[r2SCAN+rVV10] ordered Mg₀.₄Cd₀.₆S (R-3m, rhombohedral), biaxially strained by +2% in the (10-10) plane: theoretical minimum direct energy gap = 1.782 eV
[HSE06] NaSeO₄ (P-1, triclinic): lowest zone-center optical phonon frequency (negative if imaginary) = 79.70 1/cm